We ran LDA on w-AlN:Sc with Sc at 16.7% of cation sites (fully relaxed, single Al40Sc8N48 SQS) (remark: the same calculation in r2SCAN+rVV10 missed its lab check) and found that its ε∞ (E ⊥ c) is 4.91 and its ion-clamped dielectric constant parallel to c is 5.17.
When a Zn atom (bonded to 5 O at 1.98 to 2.25 Å) in amorphous phase of In-Ga-Zn-O with 5:1:6 cation stoichiometry (defect-free, melt-quenched sample 1) is calculated with HSE06 on r²SCAN geometries (remark: such values missed their lab check; a learned potential made the glass; the sign means little, as η is near 1), the zinc-67 quadrupolar coupling C_Q is 13.1 MHz.
We ran rev-vdW-DF2 on the reaction Rh(Me-amd)(CO)2* + O* → Rh(CH3NC(CH3)NCH2)(CO)2* + OH* on Rh(111) (Me-amd: N,N'-dimethylacetamidinate) (remark: this method missed its lab check) and found that its reaction barrier referenced to the separately adsorbed reactants is 1.25 eV.
We ran PBEsol (partly with r²SCAN force constants) + T-matrix and Boltzmann transport on a Sn atom occupying a Mg lattice site in B1 MgO (electrically neutral) (remark: the same calculation in r2SCAN missed its lab check) and found that its 300 K lattice thermal conductivity at a defect density of 1E17 cm-3 is 54.2 W/m-K, its lattice thermal conductivity at 300 K for a defect concentration of 1 × 10¹⁸ cm⁻³ is 53.8 W/m-K, its 300 K lattice thermal conductivity at a defect density of 1E19 cm-3 is 50.7 W/m-K, its lattice heat conductivity for 1 × 10²⁰ defects per cubic centimetre at 300 K is 36.5 W/m-K and its κ_ph (T = 300 K, n_def = 1 × 10²¹ cm⁻³) is 14.6 W/m-K.
When an isolated system of one neutral cobalt atom and one neutral platinum atom (lowest state found, impact parameter b = 0, vs. E_cm) is calculated with scalar-relativistic r²SCAN (remark: not checked against measurements), the r_min at 300 eV is 0.862 Å, the r_min at 1000 eV is 0.651 Å and the r_min at 3000 eV is 0.4757 Å.
When an isolated 0.78 nm thick (110) slab of Mo3Si (Pm-3n, no. 223) (atomic layers: 9, termination: Si on both faces) is calculated with RPBE on rescaled r²SCAN geometries (remark: not checked against measurements), the energy per atom relative to the bulk crystal at 0 K (excess atoms referenced to diamond-structure Si) is 0.340 eV per atom and the excess energy per unit nominal surface area at 0 K with diamond-structure silicon as the reference for surplus atoms is 1.43 J/m^2.
When gaseous SiFClI2 (name: chlorofluorodiiodosilane) is calculated with ωB97M-V//ωB97X-D3(BJ), the vertical IE is 9.87 eV and the adiabatic ionization energy is 9.62 eV.
We ran r²SCAN+rVV10 on free-standing graphene with a six-atom hole (one ring) whose 6 rim atoms each carry one H (supercell containing 72 atoms, periodic in-plane) and found that its work function is 4.26 eV.
We ran HSE06 on r²SCAN geometries on an O atom (bonded to 1 In and 2 Ga; 3.52 Å from the defect) at interstitial H (charge +1; as a hydroxyl; nearest metals Zn at 2.4 Å, Zn at 2.4 Å, Ga at 2.7 Å, In at 2.9 Å and Zn at 3.4 Å) in InGaZnO4 (amorphous, low density, 4.75 g/cm³) (remark: such values missed their lab check; a learned potential made the glass) and found that its NQCC C_Q for ¹⁷O is 5.79 MHz.
When Si3N4 (P6_3/m, no. 176) (structure type β-Si3N4, tensile axis ∥ [10-11], other σ_ij = 0) is calculated with r2SCAN, the volume change at 1% tensile strain is 0.4 %, the volume change at 2.5% tensile strain is 1.1 %, the volume change at 5% tensile strain is 2.3 %, the volume change at 7.5% tensile strain is 3.4 %, the volume change at 10% tensile strain is 4.6 % and the volume change at 12.5% tensile strain is 5.8 %.
When an O atom (bonded to 2 In, 1 Ga and 1 Zn; 3.84 Å from the defect) at interstitial H (charge -1; as H on metal; nearest metals In at 1.8 Å, Ga at 2.6 Å, Zn at 2.7 Å, Zn at 2.7 Å and In at 2.7 Å) in amorphous phase of In-Ga-Zn-O with 2:1:1 cation stoichiometry is calculated with r2SCAN (remark: not checked against measurements; a learned potential made the glass; usually not the lowest form at this charge; includes a lasting rearrangement of the glass; without the cell's charged background, about 0.2 eV higher per unit of positive charge; with the core hole its sign may differ), the initial-state contribution to the O 1s binding energy shift from the average over O atoms in the defect-free film is -0.20 eV and the initial-state ΔBE(O 1s) vs. the same atom without the defect is -0.03 eV.
We ran r²SCAN+rVV10//rev-vdW-DF2 on the reaction 4 Mo(s) + N2H4(g) → 2 Mo2N(s) + 2 H2(g) (remark: not checked against measurements) and found that its ΔE_elec of reaction is -2.29 eV, its free energy change of the reaction at 200 °C, 1 bar of each gas is -3.23 eV, its free energy change of the reaction at 300 °C, 1 bar of each gas is -3.32 eV and its free energy change of the reaction at 400 °C, 1 bar of each gas is -3.42 eV.
When HCOOH* → CHOH* + O* on Ir(211) is calculated with harmonic transition-state theory on rev-vdW-DF2 (remark: this method missed its lab check on barriers), the log10 k_fwd (s⁻¹) at 200 °C is 5.2, the log10 k_fwd (s⁻¹) at 300 °C is 6.3, the log10 k_fwd (s⁻¹) at 400 °C is 7.1, the log10 of the site-normalized backward rate constant in s⁻¹ at unit coverages, 300 °C is 1.2 and the common logarithm of the reaction probability per molecule striking the surface from the gas at 300 °C is -0.8.
We ran r²SCAN-D4//ωB97X-D3(BJ) on the gas-phase dissociation n-C5H12 → nPr + C2H5 (parent molecule: pentane) (remark: not checked against measurements) and found that its 0 K bond dissociation energy is 3.30 eV.
When intact adsorbed GaF3 on hydroxylated α-cristobalite SiO2(101) (single silanols, 4.9 OH/nm²) (surface coverage 0.61 nm⁻²) is calculated with r²SCAN on r²SCAN+rVV10 geometries, the ΔVL on adsorption with respect to the adsorbate-free substrate is 0.48 eV.
We ran LAK on r²SCAN geometries on Be-doped ZnO (P63mc, 6.25% of Zn sites substituted, 2.6×10²¹ cm⁻³) (non-SOC calculation, ordered array of neutral impurities, host at its undoped r2SCAN lattice constants) (remark: not checked against measurements) and found that its ΔE_V on doping (host-core aligned) is -0.070 eV, its unfolded weight at the valence band edge E_v is 87 %, its Be character of the VBM is 0.0 %, its doping-induced conduction band edge shift (aligned at the host cores) is 0.035 eV, its fraction of spectral weight preserved at the conduction band edge is 99 % and its Be contribution to the conduction band minimum is 1.9 %.
We ran harmonic transition-state theory on RPBE//rev-vdW-DF2 on the reaction SiH2F* → SiH2* + F* on Ru(0001) and found that its log10 k_fwd (s⁻¹) at 200 °C is -3.4, its log10 k_fwd (s⁻¹) at 300 °C is -0.6, its log10 k_fwd (s⁻¹) at 400 °C is 1.4 and its log10 of the site-normalized backward rate constant in s⁻¹ at unit coverages, 300 °C is 9.8.
When a Pca2_1 HfO2 (100) slab in vacuum (6 cation layers) (polar axis along c, under +1.5% biaxial strain, clean surfaces) is calculated with r²SCAN+rVV10 (remark: the same calculation in HSE06 missed its lab check; it may have no barrier to the lower form; only metastable; the k-mesh can miss a band edge), the mean bulk-based ionization potential (IP) of the top and bottom surfaces is 7.94 eV.
When an O atom (bonded to 1 Ga and 3 Zn; 3.90 Å from the defect) at interstitial H (charge -1; as H on metal; nearest metals Zn at 1.6 Å, Zn at 1.8 Å, Ga at 2.8 Å, Ga at 2.9 Å and Ga at 3.1 Å) in amorphous gallium-zinc oxide (1:2 Ga:Zn) is calculated with r2SCAN (remark: such values missed their lab check; a learned potential made the glass; usually not the lowest form at this charge), the NQCC C_Q for ¹⁷O is -2.61 MHz and the asymmetry parameter η of the electric field gradient tensor is 0.63.
When the gas-phase ligand exchange PtCl2(CO)2 + SiH2I2 → PtClI(CO)2 + SiH2ClI is calculated with transition-state theory with Eckart tunneling on r²SCAN-D4//ωB97X-D3(BJ) (remark: not checked against measurements), the log10 k at 100 °C (high-pressure limit, k in cm³ molecule⁻¹ s⁻¹) is -25.7, the log10 k at 200 °C (high-pressure limit, k in cm³ molecule⁻¹ s⁻¹) is -23.6, the log10 k at 300 °C (high-pressure limit, k in cm³ molecule⁻¹ s⁻¹) is -22.1 and the log10 k at 400 °C (high-pressure limit, k in cm³ molecule⁻¹ s⁻¹) is -21.1.
When a vacancy–N defect pair (V_{Al}–N_{O}) in θ-Al2O3 (ground-state configuration in each charge state) is calculated with r2SCAN (remark: the supercell may bias an open shell's anisotropy; not checked against measurements), the minimum principal component of the elastic dipole tensor, charge state +1, Fermi level at the valence band maximum (positive for expansion) is -4.2 eV, the elastic dipole tensor, middle principal component, q = +1, E_F at VBM, positive if the defect expands the lattice is -1.4 eV and the largest principal value of the elastic dipole tensor in charge state +1 with the Fermi level at the VBM (positive for lattice expansion) is 12.7 eV.
When O at an interstitial site in amorphous In-Ga oxide (In:Ga = 2:1 at. ratio) (site average, E_F at the conduction-band edge, referenced to ½O2) is calculated with HSE06 (relaxed in HSE06) (remark: a learned potential made the glass; not checked against measurements, and a related check on crystals missed), the defect formation energy, q = 0 is 1.00 eV, the defect formation energy, q = -1 is 0.69 eV and the defect formation energy, q = -2 is -0.61 eV.
We ran r²SCAN ΔSCF on a Ga atom (neighbours O at 1.82, 1.85, 1.85 and 1.89 Å; nearest metal Zn at 2.97 Å) in amorphous phase of In-Ga-Zn-O with 1:1:2 cation stoichiometry (defect-free, melt-quenched sample 2) (remark: not checked against measurements; a learned potential made the glass) and found that its Ga 2p BE shift vs. mean Ga BE of the defect-free film is -0.09 eV.
We ran r²SCAN+rVV10 on the reaction Si-H* + SiH3Me → Si-SiH2Me* + H2 (SiH3Me = methylsilane) on Si(110) covered by a monolayer of hydrogen (one atom bound to each uppermost Si) (lateral cell area: 1.25 nm²) and found that its length of the new Si-Si bond in the product is 2.36 Å.